Computed values

crystal & space group & case & theory & remark & result \\
\hline
PdPtSb2 & P-3m1 & substitutional Si on the Sb site, substitution level 1/18 & r2SCAN meta-GGA & - & N(E) within ~0.4 eV of EF 0.432 states/eV per atom \\
ScIn3S6 & P21/m & neutral S-site vacancy (site 5 of 6), 40-atom simulation cell, with respect to the elemental phases & DFT (PBEsol) & - & formation energy 2.77 eV \\
HfGe2BiO8 & I-4m2 & (100) surface, 3.4 Å film & HSE06 hybrid DFT & doubtful & vacuum work function 7.49 eV \\
La2TeH4 & R-3m & - & DFT (PBEsol) & - & second-order elastic constant C13 30.91 GPa; second-order elastic constant C33 129.1 GPa; second-order elastic constant C44 30.76 GPa; ν (Hill average) 0.250 \\
Ir3Si & I4/mcm & substitutional Sn on the Ir site (12-fold site), substitution level 1/24 & SCAN+rVV10 & - & N(E) within ~0.4 eV of EF 0.418 states/eV per atom \\
Ba6IrO2 & C2/m & - & rev-vdW-DF2 & - & N(E) within ~0.4 eV of EF 0.613 states/eV per atom \\
Ti2CrRh & P4/mmm & - & HSE06 hybrid DFT & doubtful: it includes the strain energy of another functional's geometry & formation energy -0.33 eV per atom \\
Bi2O2Te & I4/mmm & substitutional Ta on the Bi site, substitution level 1/10 & DFT (PBEsol) & - & substitutional energy -1.18 eV \\
Cd9Hg6Te2Se13 & Cm & near configuration & HSE06 hybrid DFT & - & calculated largest gap near EF 0.734 eV; calculated E_gap (HOMO-LUMO) 0.734 eV; defect–defect interaction energy (negative if attractive) -0.075 eV \\
Ta3Mo & Pmma & (100) surface, 9.2 Å film & optPBE-vdW & - & N(E) within ~0.2 eV of EF 1.068 states/eV per atom \\
Hf4MoC5 & R-3m & substitutional Ti on the Hf site (site 1 of 2), substitution level 1/16 & DFT (PBEsol) & doubtful: the cells may differ in a second way, such as a distortion that only some of them made, so their differences needn't come from the stated change & N(E) within ~0.4 eV of EF 0.236 states/eV per atom \\
CsScTe2 & Cmcm & - & PET-OMat-S (machine-learned potential) & - & average volume per atom 36.6 Å^3/atom \\
Cd5B3O9F & Cm & neutral B-site vacancy (site 2 of 2), 36-atom simulation cell & DFT (PBEsol) & - & total spin magnetic moment of the cell 1 μ_B; max. atomic spin moment ms 0.315 μ_B \\
Y2Pt3AuAl4 & P-4m2 & neutral Au on the Y site, 30-atom simulation cell, with respect to the elemental phases & PET-MAD-S 1.6 (machine-learned potential) & - & formation energy 3.45 eV \\
Au3Cu2Ge & P4/mmm & - & HSE06 hybrid DFT & - & N(E) within ~0.4 eV of EF 0.279 states/eV per atom \\
Rb2FeSe2O6 & R-3m & In substituting for Fe, 1 in 4 & BEEF-vdW & - & total spin magnetic moment of the cell 11 μ_B; max. atomic spin moment ms 3.394 μ_B \\
InGaAl2P4 & I-4 & substitutional Si on the Al site (site 2 of 2), substitution level 1/10 & r2SCAN+rVV10 & - & substitutional energy 2.22 eV \\
In4Ga3Sb7 & Cm & - & r2SCAN meta-GGA & - & cell length a 7.816 Å; b-axis lattice constant 4.506 Å; cell length c 25.99 Å \\
Y2TeS & P63/mmc & substitutional Se on the S site, substitution level 1/8 & WC & doubtful: it includes the strain energy of another functional's geometry & substitutional energy 0.73 eV \\
Ag2Al2SSe3 & C2 & (100) surface plane, 5.4 Å slab & HSE06 hybrid DFT & - & surface energy 0.75 J/m2 \\
K8Na3Tl13 & R-3m & neutral K self-interstitial, 24-atom simulation cell & MS0 & doubtful: the average over energy may be far from the value at the Fermi level itself, and can even change the other way & N(E) within ~0.4 eV of EF 0.302 states/eV per atom \\
Sr4ZnIn3 & P4/mmm & (110) surface plane, 8.3 Å slab & r2SCAN meta-GGA & - & vacuum work function 3.09 eV \\
SrI2 & R-3m & 2D form, thickness of 2 layers & HISS & - & calculated band gap 5.47 eV \\
TaVSi & Pnma & (001) surface, 3.9 Å film & r2SCAN+SOC & - & N(E) within ~0.2 eV of EF 0.648 states/eV per atom \\